DFT results

The Mo-O pair (Mo on Al's site and interstitial O) in Al (space group Fm-3m) (108-site supercell) was studied in r²SCAN, where its Mo–O separation in the most stable configuration found equals 4.31 Å.
the first transition state in the aqueous cleavage of the Mo-O bond of MoO2(OH)-OMoO2OH (a cluster model of MoO3) by acetic acid (3 further explicit waters, etchant at 1 mol/L, a path on which the metal first binds the new group; at this point: Mo-O forms and H transfer) was studied in B3LYP-D4/C-PCM, where its distance between the central Mo and the leaving O equals 1.902 Å, its imaginary frequency magnitude equals 607 1/cm, its molybdenum–oxygen separation along the forming bond equals 2.579 Å and its forming bond–leaving group bond angle equals 75 °.
gaseous MoOBr (name: bromooxomolybdenum) was studied in ωB97X-D3(BJ), where its r(Mo-O) equals 1.660 Å, its r(Mo-Br) equals 2.424 Å and its Br–Mo–O interatomic angle equals 135 °.
gaseous MoO2(NMe2)2⁻ (doublet, anion of: bis(dimethylamido)dioxomolybdenum) was studied in ωB97X-D3(BJ), where its centre-to-ligand Mo–O distance equals 1.728 Å, its centre-to-ligand Mo–N distance equals 2.015 Å, its N-Mo-N bond angle equals 94 °, its minimum bond angle θ(N–Mo–O) equals 110 °, its widest N–Mo–O angle equals 111 ° and its O-Mo-O bond angle equals 118 °.
Within ωB97X-D3(BJ), gaseous Mo(OEt)⁻ (quintet, anion of: ethoxomolybdenum) is found to have a r(Mo-O) of 1.975 Å.
Within ωB97X-D3(BJ), gaseous MoO(NMe2)2 (name: bis(dimethylamido)oxomolybdenum) is found to have a r(Mo-O) of 1.660 Å, a centre-to-ligand Mo–N distance of 1.919 Å, a N-Mo-N bond angle of 126 ° and a N–Mo–O interatomic angle of 117 °.
the gas-phase reaction MoOCl4 + HOSiH2OSiH2OH → MoO(OSiH2OSiH2OH)Cl3 + HCl (second reactant: a molecular model of a pair of neighbouring silanols; surface modeled: silica) was studied in ωB97X-D3(BJ) (remark: the new group bends back onto the metal, which a surface may not allow), where its Mo-O bond length in the first product (bond formed by the reaction) equals 1.84 Å, its MBO(Mo–O) for the new bond in the first product equals 1.01 and its Hirshfeld charge of Mo in the first product equals 0.87 e.
Within ωB97X-D3(BJ), gaseous MoOCl⁻ (triplet, anion of: chlorooxomolybdenum) (remark: a ground state's spin is unsure) is found to have a r(Mo-O) of 1.687 Å, a r(Mo-Cl) of 2.345 Å and a Cl–Mo–O interatomic angle of 136 °.
the transition state of the gas-phase reaction MoH2Cp2 + HOSiH2OSiH2OH → MoH(OSiH2OSiH2OH)Cp2 + H2 (singlet path; path: proton relay through the neighboring OH; second reactant: a molecular model of a pair of neighbouring silanols; surface modeled: silica) was studied in ωB97X-D3(BJ), where its interatomic distance R(Mo-O) of the incipient bond equals 4.12 Å, its Mo–O Mayer bond order (forming bond) equals 0.00, its forming H-H bond distance equals 0.80 Å, its Mayer bond order of the forming H-H bond equals 0.77, its interatomic distance R(H-O) of the incipient bond equals 1.78 Å and its H–O Mayer bond order (forming bond) equals 0.11.